Computed values

Formula	Symmetry	Functional	Result
Li4RuH5	I4/m	r²SCAN	volumetric mass density 2.81 g cm⁻³; E_hull (compound itself excluded from the hull) 19 meV per atom; atomisation energy per atom 2.87 eV atom⁻¹; N(E_F) 0.10 per eV per atom
ZrTaN(210) surface	P4/nmm	r²SCAN	E_vac − E_F 3.4 eV
Ca2MnTaO6	P2_1/m	r²SCAN+U	computed lowest direct bandgap 1.09 eV
chalcopyrite AgInS2	I-42d	derived from DFT (r²SCAN)	band gap of the r2SCAN starting point for G0W0 0.86 eV